1. CoNiPt2Si4 in Pm: MACE-MPA-0 (machine-learned potential) wavenumber of the lowest-lying optical phonon at the Brillouin zone centre (negative if imaginary) 87.74 cm⁻¹
2. nickelskutterudite (As3Ni) in Im-3: SevenNet-l3i5 (machine-learned potential) wavenumber of the lowest-lying optical phonon at the Brillouin zone centre (negative if imaginary) 73.30 cm⁻¹
3. Au3CuNi2Sn2 in Amm2: PET-OMat-S (machine-learned potential) wavenumber of the lowest-lying optical phonon at the Brillouin zone centre (negative if imaginary) 43.04 cm⁻¹
4. KCdSb in P4/nmm, +2% biaxial strain in the (001) plane: WC wavenumber of the lowest-lying optical phonon at the Brillouin zone centre (negative if imaginary) 42.47 cm⁻¹
5. As2GaPSb2 in Imm2: PET-OMat-S (machine-learned potential) wavenumber of the lowest-lying optical phonon at the Brillouin zone centre (negative if imaginary) -33.65 cm⁻¹
6. TaIrCo2 in P4/mmm, +3.38% shear strain between [110] and [001]: PET-OMat-S (machine-learned potential) wavenumber of the lowest-lying optical phonon at the Brillouin zone centre (negative if imaginary) 117.3 cm⁻¹
7. C8Si7Zr in P3m1: PET-OMat-S (machine-learned potential) wavenumber of the lowest-lying optical phonon at the Brillouin zone centre (negative if imaginary) 34.86 cm⁻¹
8. Bi2FeLaO6 in R3: PET-OMat-S (machine-learned potential) wavenumber of the lowest-lying optical phonon at the Brillouin zone centre (negative if imaginary) 75.56 cm⁻¹
9. O5Sn3Zn2 in I4/mmm: MACE-MPA-0 (machine-learned potential) wavenumber of the lowest-lying optical phonon at the Brillouin zone centre (negative if imaginary) -224.4 cm⁻¹
10. ordered Sc0.75Al0.25N in C2/m: PET-OMat-S (machine-learned potential) wavenumber of the lowest-lying optical phonon at the Brillouin zone centre (negative if imaginary) 180.1 cm⁻¹
11. rhombohedral AsF6K in R-3, [11-20] axis strained uniaxially by +3%: PBE wavenumber of the lowest-lying optical phonon at the Brillouin zone centre (negative if imaginary) 27.37 cm⁻¹, ε∞ (isotropic average) 1.936, orientationally averaged refractive index in the long-wavelength limit 1.391
12. InGa2As3 in I-4m2: GFN1-xTB (tight binding) wavenumber of the lowest-lying optical phonon at the Brillouin zone centre (negative if imaginary) 34.94 cm⁻¹
13. Bi2KO6Ta in P4mm: MACE-MPA-0 (machine-learned potential) wavenumber of the lowest-lying optical phonon at the Brillouin zone centre (negative if imaginary) -149.6 cm⁻¹
14. ClNaO3 in P2_1/m: SevenNet-l3i5 (machine-learned potential) (remark: doubtful: it relaxed to a cell whose proportions differ from the given one's by over 8%) wavenumber of the lowest-lying optical phonon at the Brillouin zone centre (negative if imaginary) 41.98 cm⁻¹
15. LuO3Sc in I4/mcm: MACE-MPA-0 (machine-learned potential) wavenumber of the lowest-lying optical phonon at the Brillouin zone centre (negative if imaginary) -270.1 cm⁻¹
16. B2 PtAl in Pm-3m, +1.5% biaxial strain in the (001) plane: PET-OMAD-S (machine-learned potential) wavenumber of the lowest-lying optical phonon at the Brillouin zone centre (negative if imaginary) 223.2 cm⁻¹
17. LuAlP2 in P3m1: PBEsol wavenumber of the lowest-lying optical phonon at the Brillouin zone centre (negative if imaginary) 53.46 cm⁻¹, ε∞ (isotropic average) 8.365, orientationally averaged refractive index in the long-wavelength limit 2.892
18. MgN2Sn in R3m: PBE+D3 wavenumber of the lowest-lying optical phonon at the Brillouin zone centre (negative if imaginary) 106.7 cm⁻¹
19. CFe6Sn2Ti3 in P-3m1: PET-OMat-S (machine-learned potential) wavenumber of the lowest-lying optical phonon at the Brillouin zone centre (negative if imaginary) -292.9 cm⁻¹
20. Cd2SeTe in P-4m2, +2% biaxial strain in the (001) plane: Stillinger-Weber (force field) wavenumber of the lowest-lying optical phonon at the Brillouin zone centre (negative if imaginary) 87.85 cm⁻¹
21. ordered Ta0.5Nb0.5P in Imm2, (010) in-plane biaxial strain of -0.5%: PET-OMat-S (machine-learned potential) wavenumber of the lowest-lying optical phonon at the Brillouin zone centre (negative if imaginary) 157.2 cm⁻¹
22. CHfMoN in P3m1: SevenNet-l3i5 (machine-learned potential) wavenumber of the lowest-lying optical phonon at the Brillouin zone centre (negative if imaginary) 146.3 cm⁻¹
23. IrPd2NiSi4 in Pm: MACE-MPA-0 (machine-learned potential) wavenumber of the lowest-lying optical phonon at the Brillouin zone centre (negative if imaginary) 83.05 cm⁻¹
24. AuCuI2 in P3m1: WC wavenumber of the lowest-lying optical phonon at the Brillouin zone centre (negative if imaginary) 18.50 cm⁻¹
25. anatase HfO2 in I4_1/amd: SevenNet-0 (machine-learned potential) wavenumber of the lowest-lying optical phonon at the Brillouin zone centre (negative if imaginary) 104.8 cm⁻¹
26. ordered GaTe0.5Se0.5 in P-6m2, at a pressure of 3 GPa: PET-MAD-S 1.6+D3(BJ) (machine-learned potential) wavenumber of the lowest-lying optical phonon at the Brillouin zone centre (negative if imaginary) 29.52 cm⁻¹
27. Bi6S2Se3Te4 in Cm: PET-OMat-S+D3(BJ) (machine-learned potential) wavenumber of the lowest-lying optical phonon at the Brillouin zone centre (negative if imaginary) 34.13 cm⁻¹
28. Ga2In2O8Si in C2/m: MACE-MPA-0 (machine-learned potential) wavenumber of the lowest-lying optical phonon at the Brillouin zone centre (negative if imaginary) -141.7 cm⁻¹
29. CaGa2 in P6_3/mmc, +2% biaxial strain parallel to (0001), zero out-of-plane strain: PET-OMat-S (machine-learned potential) wavenumber of the lowest-lying optical phonon at the Brillouin zone centre (negative if imaginary) 97.64 cm⁻¹
30. TiWCoAl5 in P4/mmm: SevenNet-l3i5 (machine-learned potential) wavenumber of the lowest-lying optical phonon at the Brillouin zone centre (negative if imaginary) 23.37 cm⁻¹
31. ZrSiO4 in P-421m: PBE wavenumber of the lowest-lying optical phonon at the Brillouin zone centre (negative if imaginary) 36.16 cm⁻¹, ε∞ (isotropic average) 4.617, orientationally averaged refractive index in the long-wavelength limit 2.149, birefringence (ne − no) 0.108; vs experiment: ZrSiO4 (phase not stated): electronic permittivity = 3.8 (refractive index squared); ZrSiO4 (zircon, I41/amd): refractive index = 1.95 (average), size of the birefringence = 0.059 (at 589 nm)
32. S2W, atomically thin sheet, ε_biax = -1.5% in plane: LDA wavenumber of the lowest-lying optical phonon at the Brillouin zone centre (negative if imaginary) 301.7 cm⁻¹